DFT results

When rhombohedral ordered CdTe0.5S0.5 (#160) is calculated with r2SCAN+rVV10, the ΔE(VB1–VB2) is 0.00 eV.